Calculated properties

- titanium dioxide (TiO2) in Pnma, no. 62, point defect Sn_Ti, site fraction 1/8: PBE (remark: doubtful) substitution energy 4.97 eV
- TiSnS4 in Imma, no. 74, point defect Zr_Sn, site fraction 1/6: PET-OMat-S (machine-learned potential) substitution energy -3.59 eV
- Sn2CGe in Cm, no. 8, point defect Al_Sn (next to 1 C), site fraction 1/18: SevenNet-l3i5 (machine-learned potential) substitution energy -0.71 eV
- HfReS2Se2 in P-6m2, no. 187, point defect Br_Se, biaxially strained by +2.4% in the ordered crystal's own (0001) plane, 1 out of 8: PBE (remark: doubtful: it includes the strain energy of another functional's geometry) substitution energy -0.28 eV
- ordered W0.5Mo0.5Al5 in P312, no. 149, point defect Zn_Al (site 3 of 5), site fraction 1/30: PBE substitution energy 0.42 eV
- InSn in Pm-3m, no. 221, point defect Zn_In, site fraction 1/16: PET-OMat-S (machine-learned potential) substitution energy 0.30 eV
- Ca5Si3 in Fmmm, Al substituting for Si (8-fold site), 1 in 12: r2SCAN substitution energy 1.01 eV
- GeTiO4 in Cmmm, no. 65, point defect Nb_Ti, site fraction 1/4: PBE substitution energy 1.27 eV
- HgSe in R3m, P substituting for Se, under -1.2% of biaxial strain in the (111) plane, 1 in 16: MACE-MPA-0 (machine-learned potential) substitution energy 0.74 eV
- ZrWCO in R3m, Ti substituting for Zr, 1 in 7: PET-MAD-S 1.6 (machine-learned potential) substitution energy -0.22 eV
- ordered Hf0.5Zr0.5GeO4 in I-4, no. 82, point defect Nb_Ge (site 1 of 2), site fraction 1/4: PBE substitution energy -2.02 eV
- ordered Ga0.5Al0.5P in Pmc2_1, no. 26, point defect C_P (site 1 of 2), site fraction 1/16: PBEsol substitution energy 2.50 eV
- ordered Ba0.5Sr0.5Si2 in P2/m, no. 10, point defect La_Ba, site fraction 1/4: PBEsol substitution energy -0.57 eV
- cubic Rb2TeBr6, K substituting for Rb, 1 in 8: PET-MAD-S 1.6 (machine-learned potential) substitution energy 0.22 eV
- ordered Si0.5Ge0.375Sn0.125 in R3m, no. 160, point defect Ga_Sn, site fraction 1/4: optB88-vdW (remark: doubtful: it includes the strain energy of another functional's geometry) substitution energy -0.34 eV
- AlBP2 in P3m1, no. 156, point defect Ge_B (site 3 of 3), site fraction 1/9: SCAN (remark: doubtful: it includes the strain energy of another functional's geometry) substitution energy 0.29 eV
- Zr2GeSiO8 in I-4, Hf substituting for Zr (site 1 of 2), 1 in 4: PBE (remark: doubtful) substitution energy -0.30 eV
- SnReS4 in P-6m2, Sb substituting for S (next to 3 Re), 1 in 16: SevenNet-0 (machine-learned potential) (remark: doubtful: it includes the strain energy of another functional's geometry) substitution energy 0.39 eV
- In2NAs in P3m1, S substituting for N, 1 in 9: PBEsol substitution energy -1.98 eV
- S in P3121, Bi substituting for S, 1 in 27: vdW-DF-cx (remark: doubtful: it includes the strain energy of another functional's geometry) substitution energy 0.61 eV
- C54 TiSi2 in Fddd, Mn substituting for Ti, 1 in 12: SevenNet-l3i5 (machine-learned potential) substitution energy 0.98 eV
- C49 zirconium disilicide, point defect Ga_Si (next to 4 Si and 4 Zr), +1.2% (001) epitaxial strain, dopant fraction 1/20: PBE substitution energy -0.04 eV
- Ti2Ru3RhAl2 in P4/mmm, no. 123, point defect Pd_Rh, site fraction 1/4: MACE-MPA-0 (machine-learned potential) substitution energy 0.61 eV
- orthorhombic calcium bromide, point defect Se_Br, site fraction 1/16: PBE+D4 substitution energy 2.63 eV